monoclinic Sc2Ti3Ga4 (P21/c, monoclinic)
functional: DFT-r2SCAN
magnetisation: 0.19 T
spin polarisation at Fermi level: 36 %

tetragonal Y2Ni4RuGe3 (P-4m2, tetragonal)
functional: DFT-r2SCAN
magnetisation: 0.13 T
spin polarisation at Fermi level: 15 %

rhombohedral Rb3Na3MnBr8 (R-3m, rhombohedral)
functional: r²SCAN+U+rVV10
magnetisation: 0.12 T

orthorhombic AgMnUSe4 (Imma, orthorhombic)
functional: DFT-r2SCAN
magnetisation: 0.40 T
spin polarisation at Fermi level: 100 %

cubic WMo2Cr (F-43m, cubic)
functional: DFT-r2SCAN
magnetisation: 0.054 T
spin polarisation at Fermi level: -15 %

orthorhombic Ca2Rh3Bi4 (Fmmm, orthorhombic)
functional: DFT-r2SCAN
magnetisation: 0.038 T
spin polarisation at Fermi level: 36 %

orthorhombic Fe6NiPd5 (Immm, orthorhombic)
functional: DFT-r2SCAN
magnetisation: 1.52 T
spin polarisation at Fermi level: -55 %

orthorhombic MoMnAs2 (Pmn21, orthorhombic)
functional: DFT-r2SCAN
magnetisation: 0.55 T
spin polarisation at Fermi level: -9 %